a-InGaZnO$_4$ cooled at a rate of 3 × 10¹² K/s, In atom (bonded to 6 O; 2.45 Å from the defect) at interstitial H (charge -1; as a hydroxyl; nearest metals In at 2.5 Å, In at 2.5 Å, In at 2.7 Å, Zn at 2.8 Å and Zn at 2.8 Å) by r2SCAN meta-GGA (remark: such values missed their lab check, which had only other elements; a learned potential made the glass; it may ionize in a larger cell; metals trap two of the electrons, and in HSE06 such forms are almost never as stable as charge +1; includes a lasting rearrangement of the glass; the sign means little, as η is near 1) -> QCC C_Q for In-115 183 MHz, η$_Q$ 0.91